LAK ΔSCF on r2SCAN geometries predicts that an Al atom (bonded to 6 O at 1.85 to 2.18 Å; 3.8 Å into the amorphous Al2O3 from the electrode's outer plane) in a stack of amorphous Al2O3 sandwiched between TaN(001) electrodes (remark: atoms' shifts narrowly missed their lab check; one small model of the interface; the stack has a lower, rebuilt form; the oxide's binding energies are probably too high) has a core-level Al 2p binding energy (from the Fermi level, calibrated to one measured line) of 76.08 eV.